Calculated properties

crystal & space group & case & method & work function [eV] \\
\hline
L21 ScNi2Ga (110) & - & NSP calculation & r²SCAN+rVV10 & 3.99 \\
BaTl8 (112) & I4/mmm, No. 139 & - & r²SCAN+rVV10 & 3.35 \\
Hf2Ge & I4/mcm & (332) surface & r²SCAN+rVV10 & 4.19 \\
Ta3B2 (211) & P4/mbm, No. 127 & - & r2SCAN & 4.06 \\
Ac3Rh2 & R-3c & (11-23) surface & r2SCAN & 2.89 \\
Y4TeS2 & Cmcm & (012) surface & r²SCAN+rVV10 & 3.52 \\
Sc2CoIr5B2 (311) & P4/mbm, No. 127 & NSP calculation & r2SCAN & 4.48 \\
YAlC & Cmcm & (130) surface & vdW-DF3-opt2 & 3.25 \\
BaPd2Ga (010) & Pnma, No. 62 & - & r²SCAN+rVV10 & 3.31 \\
Ca2Pd3Au4 (100) & Fmmm, No. 69 & - & r2SCAN & 4.13 \\
TiW3 (013) & Immm, No. 71 & - & r2SCAN & 3.99 \\
MgAu14In (010) & Amm2, No. 38 & - & r2SCAN & 4.96 \\
Pd4GaGe & Pnma & (001) surface & r2SCAN & 4.61 \\
GdMnAl4 (010) & Cmcm, No. 63 & - & r2SCAN & 4.03 \\
Tl3Te2 (10-11) & P-3m1, No. 164 & - & r2SCAN & 3.97 \\
Ta5W3 (110) & P4/mmm, No. 123 & - & r2SCAN & 4.85 \\